Crystal, Case, Functional, Remark, "Bader atomic charge of the Ru atom taking part in the reaction, at the transition state [e]", "Bader atomic charge of the Mo atom taking part in the reaction, at the transition state [e]"
Ru(0001) (clean surface), "reaction MoO2(acac)2 → MoO2(acac)* + acac* (MoO2(acac)2 = bis(acetylacetonato)dioxomolybdenum), 1.57 nm² supercell", r2SCAN+rVV10, an unconfirmed saddle, 0.22, 2.24